DFT results

With LDA, we obtain for Ta2NbAl9 in C2/m a shortest distance between two atoms of 2.684 Å.